## bare Ir(111) surface, band of the antisymmetric C-H stretch of CH3 bonded to N (2 modes per cell) at the reacting site after the step SiMe3* → SiMe2* + Me* (earlier: SiMe3(NMe2) dissociates at its bond to NMe2), cell area 1.0 nm²
r2SCAN+rVV10 results
remark: the product may have lower forms
mean bond distance of the stretching bonds: 1.096 Å
bond-projected interatomic force constant in Cartesian coordinates: 29.0 eV/Å²

## polar o-ZrO$_2$ co-doped with cation-site La (6.25%) and anion-site H (3.12%), fully relaxed, one Zr$_{30}$La$_2$O$_{62}$H$_2$ SQS, lowest unconstrained polarization switching pathway found for 32 f.u.
r2SCAN+rVV10 results
remark: not checked against measurements
switching barrier E$_b$: 36.5 meV per formula unit

## CHCHCCHCH adsorbed on Rh(100)
rev-vdW-DF2 results
net QTAIM charge on the adsorbate: -0.57 e
adsorption-induced work function change at a coverage of one adsorbate per 1.16 nm²: -0.56 eV
maximum harmonic vibrational wavenumber of the adsorbate: 2987 1/cm

## amorphous In-Zn oxide (In:Zn = 2:1), In atom (bonded to 6 O; 3.88 Å from the defect) at interstitial H (charge -1; as H on metal; nearest metals Zn at 1.6 Å, Zn at 1.7 Å, In at 2.9 Å, In at 3.3 Å and Zn at 3.6 Å)
HSE06 on r2SCAN geometries results
remark: such values missed their lab check, which had only other elements; a learned potential made the glass; usually not the lowest form at this charge; includes a lasting rearrangement of the glass
C_Q (e²qQ/h) of ¹¹⁵In: 116 MHz